compound, space group, functional, ΔE_mix vs. Cm Li2CdGeSe3Te and Cm Ag2CdGeSe3Te [meV/atom]
Li3AgCd2Ge2Se6Te2, P1, r²SCAN, -0.501